First-principles data

Formula, Symmetry, System, Functional, Remark, Result
RhAl, Pm-3m, "Mn migration by the vacancy mechanism, on Rh's site, paired with a vacancy of Rh, rich limits set by the pure elements or spontaneous vacancies, ignoring other compounds", r²SCAN, this method missed its lab check; an upper bound; diffusion in real samples may be far faster, diffusion activation energy at the equilibrium vacancy concentration under Rh-rich conditions 5.26 eV; diffusion activation energy at the equilibrium vacancy concentration under Al-rich conditions 3.48 eV
bare Co(0001) surface, -, "ordered monolayer of the carboxylic acid C7H5F9O2 (R-COOH → RCOO* + ½ H2, R = 1H,1H,2H,2H-perfluorohexyl), 3.81 molecules per nm², 2 per cell", BEEF-vdW on rev-vdW-DF2 geometries, not checked against measurements, reaction energy per molecule relative to the uncoated surface and gas-phase molecules (negative = favorable) -1.18 eV; bare-substrate work function 5.14 eV